Computed values

Task: estimate the PBEsol result for the (11-20) surface of Nb3WCN3 in P3m1 (7.3 Å film).
Answer: density of states within about 0.2 eV of the Fermi level 0.564 states/eV per atom

Q: What does PBEsol give for orthorhombic HgZnSSe in P2221, No. 17?
A: The bulk modulus is 63 GPa.

Q: What does PBEsol give for the Ge_Al defect in orthorhombic MnAlF5 in Cmcm, No. 63 (1 in 6) (remark: doubtful: two programs disagree under PBEsol)?
A: The substitution energy is 6.28 eV.

Task: estimate the r²SCAN+D3(BJ) result for Fe substituting for Ni in Ni2PTe2 in P63/mmc (1 in 12).
Answer: density of states within about 0.4 eV of the Fermi level 0.532 states/eV per atom

Q: What does LDA give for hexagonal ordered K0.5Na2.5P in P-6m2, No. 187 (remark: doubtful: it includes the strain energy of another functional's geometry)?
A: The energy of mixing from Na3P and K3P in the P63/mmc structure is 53.66 meV/atom.

Task: estimate the MACE-MPA-0 (machine-learned potential) result for monoclinic Co3Pt4Ni2 in C2/m, No. 12.
Answer: shear modulus (Hill average) 98.27 GPa, Young's modulus (Hill average) 258.5 GPa, Poisson's ratio (Hill average) 0.315, longitudinal speed of sound in a polycrystal 4.939 km/s, transverse speed of sound in a polycrystal 2.565 km/s and elastic Debye temperature 361.0 K

Q: What does GW (G0W0@r²SCAN) give for scheelite RbReO4?
A: The theoretical band gap is 7.78 eV.

Task: estimate the r2SCAN result for Sn substituting for As in a sheet of Co2AsTe2 (1 in 7).
Answer: lattice constant a 3.638 Å, height between the outermost atoms 5.394 Å, mean distance from the doped site to its 6 nearest neighbours 2.567 Å and change in area per atom 1.136 %

Task: estimate the r²SCAN+rVV10 result for the Pb_Na defect in tetragonal NaLiS in P4/nmm, No. 129 (12.5% Pb).
Answer: net spin moment of the cell 1 μB and largest spin moment on one atom 0.308 μB

Task: estimate the PBEsol result for Ni3Cu in Cmmm.
Answer: lattice constant a 4.930 Å, lattice constant b 6.984 Å and lattice constant c 2.456 Å

Task: estimate the PBEsol result for the V_As^× defect in monoclinic BaGeAs2O8 in C2/m, No. 12 (36-atom cell).
Answer: net spin moment of the cell 1 μB and largest spin moment on one atom 0.515 μB

Task: estimate the AM05 result for the V_Sb^× defect in orthorhombic MnSnSb2O8 in Cmmm, No. 65 (24-atom cell, from the pure elements) (remark: not the ground state; doubtful: it includes the strain energy of another functional's geometry).
Answer: formation energy 5.17 eV